With r2SCAN meta-GGA, we obtain for nickel on the gallium sublattice at the Ga-core 30° Shockley partial dislocation in GaAs (F$\bar{4}$3m) (Burgers vector 1/6⟨112⟩, line along ⟨110⟩, glide plane (111), core structure: glide set, with its core atoms paired along the line, one defect per 16.0 Å of line) a distance from Ni to its nearest atom (in the bulk, charge -1) of 2.35 Å, a Löwdin charge of Ni (in the bulk, charge -1) of 0.81 e and a Hirshfeld moment of Ni (in the bulk, charge -1) of 1.25 μB.